DFT results

When Ni at the coincidence interface of Rh(111) with Ta-terminated WC-type TaN(0001) (most stable site, one solute atom per 1.00 nm², matched at 16:13 surface cells, rotated by 13.9°, TaN strained by 1.5% and 1.5%) is calculated with DFT-r2SCAN (remark: an idealized interface, with no sites tried inside the TaN), the closest Ni-Ta separation at the solute atom is 2.45 angstrom, the closest Ni-Rh separation at the solute atom is 2.54 angstrom, the Bader charge of solute Ni is -0.06 e, the Hirshfeld magnetic moment on the Ni solute atom is 0.00 μ_B and the Voronoi polyhedral volume of the Ni solute atom is 13.4 Å³.